Compound  Symmetry  System  Method  Remark  Formation energy [eV/atom]
Rb3Nb2S11  C2/c  -  DFT (r2SCAN)  doubtful: it includes the strain energy of another functional's geometry  -1.03
Ag3Ge  Pmmn  -  vdW-DF  doubtful: it includes the strain energy of another functional's geometry  0.17
GeBiSbS4  -  2D sheet  SCAN+rVV10  doubtful: it includes the strain energy of another functional's geometry  -0.23
Pb5Se4Te  I4/m  -  DFT (r2SCAN)  -  -0.63
Ag6Cu  C2/m  -  PET-MAD-S 1.6 (machine-learned potential)  -  0.05
Zr3Te4  R-3m  -  rev-vdW-DF2  -  -0.70
SrPtAg4  P-6m2  -  hybrid DFT (HSE06)  doubtful: it includes the strain energy of another functional's geometry  -0.28
A15 Zr3Sn  Pm-3n  -  PET-OMat-S (machine-learned potential)  -  -0.37